DFT results

crystal  space group  case  functional  remark  p-orbital spin population in the atom's PAW sphere [electrons]
cubic yttrium oxide  Ia-3  H_i–Ge_Y complex, charge +1, spin 1/2, on the Y site with 6 O at a mean 2.28 Å, about C1 symmetry, nucleus: O with 1 Ge at 1.82 Å and 3 Y at 2.32 to 2.47 Å, 1.82 Å from the atom with the most spin  hybrid DFT (HSE06)  this charge is never the stable one  0.066
hexagonal La2O3  P-3m1  Cu on La's site, charge +2, spin 1, about C1 symmetry, nucleus: O with 3 La at 2.28 to 2.36 Å, 3.23 Å from the atom with the most spin  hybrid DFT (HSE06)  a lower, rearranged state exists  0.045
wurtzite AlN  P63mc  Mg on Al's site next to Zn on Al's site, charge +1, spin 3/2, about C1 symmetry, nucleus: N with 3 Al at 1.89 to 1.92 Å and 1 Zn at 2.07 Å, 6.12 Å from the atom with the most spin  hybrid DFT (HSE06)  the ground state is unsure  0.347
α-quartz silica  P3221  Zr_Si–C_Si complex, charge -1, spin 1/2, about C1 symmetry, nucleus: O with 1 C at 1.37 Å and 1 Si at 1.62 Å, 1.37 Å from the atom with the most spin  hybrid DFT (HSE06)  a lower, rearranged state exists  0.055
ferroelectric orthorhombic hafnium oxide  -  Sr_Hf–Sr_Hf complex, charge 0, spin 1, about C1 symmetry, nucleus: O with 3 Hf at 2.12 to 2.22 Å and 1 O at 2.23 Å, 5.15 Å from the atom with the most spin  hybrid DFT (HSE06)  the electron may be partly the host's own  0.389
h-BN  P63/mmc  Mg on B's site next to a vacancy of N, at the measured lattice, charge +1, spin 1/2, about Cs symmetry, nucleus: N with 3 B at 1.44 Å, 2.44 Å from the atom with the most spin, mean of 2 alike  hybrid DFT (HSE06)  -  0.020
tetragonal germanium dioxide  -  Cu_Ge center, charge +1, spin 2, about C2v symmetry, nucleus: O with 2 Ge at 1.83 to 1.87 Å and 1 Cu at 1.90 Å, 1.9 Å from the atom with the most spin, mean of 2 alike  hybrid DFT (HSE06)  -  0.145
rock-salt magnesium oxide  -  Na_Mg–Ga_Mg complex, charge -1, spin 1/2, about C2v symmetry, nucleus: O with 5 Mg at 2.05 to 2.12 Å and 1 Ga at 2.19 Å, 2.19 Å from the atom with the most spin, mean of 2 alike  hybrid DFT (HSE06)  this charge is never the stable one  0.050